formula	method	remark	share of Al atoms that are 4-coordinate [%]	share of Al atoms that are 5-coordinate [%]	share of Al atoms that are 6-coordinate [%]
amorphous oxide of indium, aluminum and zinc, metal atomic ratio 3:1:2	r2SCAN	a learned potential made the glass; not checked against measurements	86	12	2